Simulation summary

r2SCAN predicts that orthorhombic Al7Th2 [Pbam] (remark: metallic, and in good metals electrons carry most of the heat) has a Pugh ratio (K/G) of 1.48, a longitudinal acoustic velocity of 5.40 km s⁻¹, a shear wave velocity of 3.22 km s⁻¹, a mean acoustic wave velocity of 3.56 km s⁻¹, a T_D of 386 K and a minimum lattice contribution to the thermal conductivity of 0.87 W m-1 K-1.

r2SCAN predicts that hexagonal Ga6Sc2La [P6/mmm] has a Ga 4s orbital occupancy per atom of 1.0, a centroid of the occupied Ga 4s PDOS (E_F = 0) of -7.16 eV, a Ga 4p orbital occupancy per atom of 2.4 and a centroid of the occupied Ga 4p PDOS (E_F = 0) of -2.92 eV.

r2SCAN predicts that orthorhombic Al6RhRu5 [Cmmm] has a V_zz at the Rh nucleus of 1.49 ×10²¹ V/m² and a Rh-site field-gradient asymmetry parameter of 0.43.

r2SCAN gives Ca2Zn(BO3)2 [C2/m] an elastic tensor component C11 of 204 GPa, an elastic tensor component C12 of 84.4 GPa, an elastic tensor component C13 of 82.2 GPa, an elastic tensor component C22 of 296 GPa, an elastic tensor component C23 of 62.9 GPa and an elastic tensor component C33 of 185 GPa.

r2SCAN predicts that tetragonal HfAs2 (hafnium diarsenide) [P4/nmm] has an ε_2^inter(0.5 eV) of 30, an ε_2^inter(0.75 eV) of 22, an ε_2^inter(1 eV) of 15, an ε_2^inter(1.25 eV) of 8.9, an ε_2^inter(1.5 eV) of 14 and an ε_2^inter(2 eV) of 20.

r2SCAN predicts that orthorhombic GaNi2Sc2 [Cmmm] has a mean Bader charge on scandium atoms of 1.52 e, a mean Bader charge on nickel atoms of -1.05 e and a mean Bader charge on gallium atoms of -0.93 e.

r2SCAN+rVV10 predicts that monoclinic C9H14BrN [P21] has a ΔH_f of -0.17 eV per atom.

r2SCAN predicts that rhombohedral V7Ti6 [R-3m] has a mean Bader charge on titanium atoms of 0.70 e and a mean Bader charge on vanadium atoms of -0.60 e.

r2SCAN+rVV10 gives triclinic C12H15ClN2O2S [P-1] an energy separation ΔE to the next valence band of 0.00 eV.

r2SCAN gives rhombohedral GaIn2Pd4Sr [R-3m] a free-carrier plasma energy without interband screening of 5.80 eV, a minimum unscreened plasma energy over polarizations of 4.17 eV, a lowest plasmon frequency of 10.84 eV, a plasmonic figure of merit −ε′/ε″ at 633 nm of 0.71, an absorptance averaged over the solar spectrum in the opaque limit of 32 % and a visible transmittance T_vis at a film thickness of 10 nm of 44 %.

r2SCAN+rVV10 predicts that tetragonal BiCa2K2Sb [P4mm] has a basal-plane hole effective mass of 2.9 m0 and a hole effective mass along the c axis of 9.5 m0.

r2SCAN gives Sr5Ga2P6 [Pbam] a r2SCAN gap without SOC of 0.35 eV.

r2SCAN gives Y6Cu5Ga [Cmmm] a lightness in the CIE L*a*b* color space of 70, an a* (CIELAB colour) of 0.00, a CIE 1976 b* coordinate of 6 and a CIELAB chroma of 6.

HSE06 gives C10H15NO3 [P21] a theoretical lowest direct bandgap of 6.17 eV and a theoretical band gap with SOC of 6.17 eV.

HSE06 gives monoclinic SnNiTl2O6 [C2] a magnitude of the largest Ni magnetic moment within atomic spheres of 1.71 Bohr magnetons.

r2SCAN+rVV10 predicts that KHgCl3 [C2/m] has a hole effective mass along the b axis of 1.1 m0, a hole mass m_h at 4 degrees from [10−1] of 6.2 m0 and a m_h* (21° from c*) of 13 m0.